According to hybrid DFT (HSE06), an O vacancy with added 2 Cl near the interface of amorphous HfO2 on amorphous In2O3 (0.6 Å into the amorphous In2O3 from interface 1) (remark: one site in one model; the glass itself may hold the carrier; includes a wider rearrangement of the stack; this method missed its lab check) has a transition level above valence band of amorphous In2O3 (+2/0) of 1.20 eV.